Computed values

Q: What does r²SCAN give for the (010) surface of Ag2GeTe3 (Cc) (20.0 Å film)?
A: The surface formation energy is 0.28 J/m2.

Q: What does GGA-PBEsol give for the (001) face of orthorhombic CoNiSi (Pnma, no. 62) (14.0 Å slab)?
A: The average nearest-neighbor distance ⟨dNN⟩ is 2.273 Å, the slab thickness between the outermost nuclei is 12.83 Å and the closest atom–atom distance is 2.185 Å.

Task: estimate the PET-OMat-S (machine-learned potential) result for the (112̄0) face of rhombohedral ordered In₀.₂Ga₀.₈P (R3m, no. 160) (5.9 Å slab).
Answer: surface formation energy 0.71 J/m2

Task: estimate the PET-OMat-S (machine-learned potential) result for the point defect Te_Se (q = 0) in trigonal SrAg₂SeTe (P3m1, no. 156) (supercell size: 30 atoms, reference: pure elements).
Answer: formation enthalpy 0.32 eV

Q: What does GGA-PBEsol give for the point defect Bi_Sr in tetragonal BaSr₂AlO₄F (I4/mcm, no. 140) (site fraction 1/8)?
A: The substitution energy E_sub is 5.99 eV.

Task: estimate the BEEF-vdW result for the (100) face of tetragonal Ti₅WZn₂ (I4/mmm, no. 139) (11.3 Å slab) (remark: doubtful: it includes the strain energy of another functional's geometry).
Answer: surface formation energy 1.96 J/m2

Task: estimate the r²SCAN result for the (101̄0) face of hexagonal Ba₂LaAg₆ (P6/mmm, no. 191) (14.4 Å slab).
Answer: electron work function 2.86 eV

Q: What does rVV10 give for a free-standing 2D crystal of hexagonal TaTe₂ (tantalum ditelluride) (P6̄m2, no. 187) (4-layer stack)?
A: The density of states N(E) averaged over approximately EF ± 0.2 eV is 0.941 states/eV per atom.

Task: estimate the mBEEF result for the (001) face of orthorhombic SrAg₂GeS₄ (I222, no. 23) (7.6 Å slab).
Answer: VBM depth below vacuum 5.77 eV

Q: What does GGA-PBEsol give for Cu2MnZrS4 (Fmm2)?
A: The largest atomic spin magnetic moment is 3.900 Bohr magnetons.

Task: estimate the HISS result for the (010) face of double perovskite Sr₂CeIrO₆ (11.7 Å slab).
Answer: largest atomic spin magnetic moment 0.546 Bohr magnetons

Task: estimate the HISS result for the point defect V_Sr (q = 0) (14-fold site) in hexagonal Sr₅Al₆ (P6̄m2, no. 187) (33 atoms/cell).
Answer: density of states N(E) averaged over approximately EF ± 0.4 eV 0.533 states/eV per atom

Task: estimate the r²SCAN result for the point defect Pb_Bi in triclinic Pd₃Bi₂MnO₈ (P1̄, no. 2) (site fraction 1/4).
Answer: substitution energy E_sub -0.19 eV

Q: What does HSE06 give for the (11-20) surface of Ba2Pt6GeAs (R-3m) (10.0 Å film)?
A: The density of states N(E) averaged over approximately EF ± 0.2 eV is 0.255 states/eV per atom.

Task: estimate the rVV10 result for tetragonal YBiO₂I₂ (P4mm, no. 99).
Answer: bulk modulus K 37 GPa

Q: What does GGA-PBEsol give for tetragonal Li₂Cu₂TiS₄ (I4̄2m, no. 121)?
A: The Debye temperature (elastic) is 306.2 K.

Q: What does GGA-PBEsol give for the (101̄0) face of hexagonal Sc₆RuGe₂ (P6̄2m, no. 189) (6.2 Å slab)?
A: The electron work function is 3.17 eV.

Task: estimate the GGA-PBEsol result for the (110) face of tetragonal Zr₂Pt₂GaBi (I4̄2d, no. 122) (8.9 Å slab).
Answer: surface formation energy 1.70 J/m2

Q: What does GGA-PBEsol give for tetragonal MgRu₂Al₃ (P4/mmm, no. 123)?
A: The elastic modulus C33 is 127.8 GPa, the elastic modulus C44 is 103.9 GPa, the Poisson's ratio (Voigt–Reuss–Hill average) is 0.220, the polycrystalline longitudinal sound velocity is 6.387 km/s, the vt (polycrystal) is 3.826 km/s and the Debye temperature (elastic) is 515.0 K.

Q: What does HSE12 give for the point defect Ca_Sr in rhombohedral BaSrPtZn (R3m, no. 160) (site fraction 1/7)?
A: The density of states N(E) averaged over approximately EF ± 0.4 eV is 0.538 states/eV per atom.

Q: What does HSE06 give for the (101̄0) face of rhombohedral BaIrGa₂ (R3̄m, no. 166) (12.3 Å slab) (remark: doubtful: it includes the strain energy of another functional's geometry)?
A: The surface formation energy is 1.09 J/m2.

Task: estimate the HSE12s result for the (110) face of tetragonal Nb₃In (P4/mmm, no. 123) (9.6 Å slab).
Answer: electron work function 4.71 eV

Task: estimate the rVV10 result for the (110) surface of YPtPdIn (F-43m) (11.8 Å film).
Answer: electron work function 3.90 eV

Task: estimate the r²SCAN+D3(BJ) result for Al3NiTe4Br4 (P1) (remark: doubtful: it includes the strain energy of another functional's geometry).
Answer: enthalpy of formation -0.75 eV atom⁻¹